Computed values

A surface O atom (bonded to 2 Hf, and to C of the adsorbate; level with the adsorbate-free surface's top heavy atom) beside intact adsorbed Mo(CO)6 on bare monoclinic-phase HfO2 (-111) substrate (coverage 0.76 per nm²) was studied in r²SCAN+rVV10, where its shortest O–Hf bond equals 2.11 Å, its longest O–Hf bond equals 2.26 Å and its surface–adsorbate O–C bond length equals 1.33 Å.

the surface reaction SiBr2Cl2(a) → SiBr2Cl(a) + Cl(a) on the Si termination of TiSi(210) (unit cell axes b < c < a) was studied in RPBE//rev-vdW-DF2 (remark: only an estimate, as no saddle converged; the reactant is unbound in this method, so this means little), where its E_TS − E_IS, with the adsorbed reactant as initial state equals 0.51 eV.

Within r²SCAN, an In atom (bonded to 6 O; 2.85 Å from the defect) at interstitial H (charge -1; as H on metal; nearest metals Zn at 1.6 Å, In at 1.9 Å, Ga at 2.8 Å, In at 2.9 Å and In at 2.9 Å) in In-Ga-Zn oxide (amorphous, 1:2:1 metal atomic ratio) (remark: not checked against measurements; a learned potential made the glass; usually not the lowest form at this charge; without the cell's charged background, about 0.2 eV higher per unit of positive charge; with the core hole its sign may differ) is found to have an In 1s BE shift (initial state only) vs. mean In BE of the defect-free film of -0.50 eV and an In 1s BE shift (initial state only, same atom, defective minus pristine) of -0.24 eV.

Within rev-vdW-DF2//r²SCAN+rVV10, Ni(110) slab, initially bare, with H surface coverage of 23.6 atoms per square nanometre (0.68 nm² cell) (remark: its electronic state is in doubt; r2SCAN+rVV10 missed its lab check on level shifts) is found to have a work function of 5.72 eV and a work function change relative to the unmodified surface of 0.94 eV.